Computed values

(100) HfF4, reaction Hf* + 4 F* + CH3COOH(g) → Hf vacancy + HfF3(CH3COO)(g) + HF(g) at a top Hf atom (originally bonded to 6 F), 1.52 nm² cell; HSE06-D3(BJ)//r²SCAN+rVV10 (remark: r2SCAN+rVV10 missed its lab check on which materials etch); overall reaction energy per atom removed 3.29 eV
fluorinated anatase TiO2(101) with an F coverage of 10.3 nm⁻², reaction Ti* + 4 F* + 4 Al(CH3)3(g) → Ti vacancy + Ti(CH3)4(g) + 4 AlF(CH3)2(g) at a top Ti atom (originally bonded to 4 O and 2 F), 1.16 nm² cell; rev-vdW-DF2//r²SCAN+rVV10 (remark: r2SCAN+rVV10 missed its lab check on which materials etch); overall reaction energy per atom removed 3.68 eV
β-ZrF4(100) slab, reaction Zr* + 4 F* + 3 Al(CH3)3(g) → Zr vacancy + ZrF(CH3)3(g) + 3 AlF(CH3)2(g) at a top Zr atom (originally bonded to 6 F), 1.54 nm² cell; RPBE//r²SCAN+rVV10 (remark: r2SCAN+rVV10 missed its lab check on which materials etch); overall reaction energy per atom removed 1.72 eV
alpha-AlF3 (01-12), 5-fold coordinated site, reaction Al* + 3 F* + 2 Sn(acac)2(g) → Al vacancy + AlF(acac)2(g) + 2 SnF(acac)(g) at a top Al atom (originally bonded to 5 F), 1.92 nm² cell; r²SCAN+rVV10 (remark: this method missed its lab check on which materials etch); overall reaction energy per atom removed 4.13 eV
fluorinated β-phase Ga2O3(010) with 11.6 F per square nanometre, reaction Ga* + 3 F* + HBr(g) → Ga vacancy + GaF2Br(g) + HF(g) at a top Ga atom (originally bonded to 3 F and 2 O), 1.37 nm² cell; HSE06-D3(BJ)//r²SCAN+rVV10 (remark: r2SCAN+rVV10 missed its lab check on which materials etch; the surface is metastable, as it has a lower form); overall reaction energy per atom removed 3.72 eV
amorphous HfO2 with 6.7 F per nm², reaction Hf* + 4 F* + 4 SiBr4(g) → Hf vacancy + HfBr4(g) + 4 SiFBr3(g) at a top Hf atom (originally bonded to 5 F and 1 O), 1.19 nm² cell; ωB97M-V//r²SCAN+rVV10 (remark: r2SCAN+rVV10 missed its lab check on which materials etch; one patch of a glass that a learned potential made; the surface is metastable, as it has a lower form); overall reaction energy per atom removed 3.12 eV
CoCl2 in its bulk form [R-3m], etch reaction CoCl2(s) + 2 THF(g) → CoCl2(THF)2(g); HSE06-D3(BJ)//r²SCAN+rVV10 (remark: only r2SCAN+rVV10 has a lab check's verdict); overall reaction energy per atom removed 0.39 eV
LiF(100), reaction Li* + F* + SiBr4(g) → Li vacancy + LiBr(g) + SiFBr3(g) at a top Li atom (originally bonded to 5 F), 1.18 nm² cell; r²SCAN+rVV10 (remark: this method missed its lab check on which materials etch); overall reaction energy per atom removed 3.11 eV
(10-14) MgCl2, reaction Mg* + 2 Cl* + 2 Hacac(g) → Mg vacancy + Mg(acac)2(g) + 2 HCl(g) at a top Mg atom (originally bonded to 5 Cl), 1.56 nm² cell; HSE06-D3(BJ)//r²SCAN+rVV10 (remark: r2SCAN+rVV10 missed its lab check on which materials etch); overall reaction energy per atom removed 2.37 eV
β-ZrF4(100), reaction Zr* + 4 F* + 3 iPrOH(g) → Zr vacancy + ZrF(OiPr)3(g) + 3 HF(g) at a top Zr atom (originally bonded to 6 F), 1.54 nm² cell; r²SCAN+rVV10 (remark: this method missed its lab check on which materials etch); overall reaction energy per atom removed 4.71 eV
fluorinated α-Al2O3(0001) with 15.3 F/nm², reaction Al* + 3 F* + TMEDA(g) → Al vacancy + AlF3(TMEDA)(g) (TMEDA = tetramethylethylenediamine) at a top Al atom (originally bonded to 3 O and 3 F), 1.37 nm² cell; RPBE//r²SCAN+rVV10 (remark: not checked against measurements); overall reaction energy per atom removed 1.13 eV
LaF3 in its bulk form [P-3c1], etch reaction LaF3(s) + 3 CH3COOH(g) → La(CH3COO)3(g) + 3 HF(g); ωB97M-V//r²SCAN+rVV10 (remark: only r2SCAN+rVV10 has a lab check's verdict); overall reaction energy per atom removed 4.34 eV
bulk MgF2 [P42/mnm], etch reaction MgF2(s) + HBr(g) → MgFBr(g) + HF(g); RPBE//r²SCAN+rVV10 (remark: only r2SCAN+rVV10 has a lab check's verdict); overall reaction energy per atom removed 2.77 eV
fivefold-coordinated site on ScF3(100), reaction Sc* + 3 F* + HCOOH(g) → Sc vacancy + ScF2(HCOO)(g) + HF(g) at a top Sc atom (originally bonded to 5 F), 1.62 nm² cell; rev-vdW-DF2//r²SCAN+rVV10 (remark: r2SCAN+rVV10 missed its lab check on which materials etch; the vacancy's form may be peculiar to r2SCAN+rVV10); overall reaction energy per atom removed 4.73 eV
LaCl3(10-10), reaction La* + 3 Cl* + TMEDA(g) → La vacancy + LaCl3(TMEDA)(g) (TMEDA = tetramethylethylenediamine) at a top La atom (originally bonded to 8 Cl), 1.96 nm² cell; HSE06-D3(BJ)//r²SCAN+rVV10 (remark: not checked against measurements); overall reaction energy per atom removed 2.88 eV
bare bixbyite Y2O3(111), reaction Y* + 3 HCl(g) + TMEDA(g) → Y vacancy holding 3 H + YCl3(TMEDA)(g) (TMEDA = tetramethylethylenediamine) at a top Y atom (originally bonded to 5 O), 1.94 nm² cell; ωB97M-V//r²SCAN+rVV10 (remark: not checked against measurements); overall reaction energy per atom removed -2.62 eV